crystal	space group	system	theory	remark	initial-state Be 1s binding-energy shift from the perfect crystal (one atom 1.4 Å from the defect's centre) [eV]	initial-state Be 1s binding-energy shift from the perfect crystal (one atom 2.0 Å from the defect's centre) [eV]	initial-state Be 1s binding-energy shift from the perfect crystal (one atom 2.1 Å from the defect's centre) [eV]	initial-state Be 1s binding-energy shift from the perfect crystal (one atom 2.2 Å from the defect's centre, the lower in value of 2 sorts there) [eV]	initial-state Be 1s binding-energy shift from the perfect crystal (one atom 2.2 Å from the defect's centre, the higher in value of 2 sorts there) [eV]	initial-state Be 1s binding-energy shift from the perfect crystal (one atom 2.9 Å from the defect's centre) [eV]
wurtzite BeO	P6_3mc	pair made of F on the O site and F on the O site, net charge 0 e	DFT-r2SCAN	such values missed their lab check, which had only other elements; functionals differ on Be's initial-state shifts	-0.19	0.90	0.66	0.22	0.51	0.30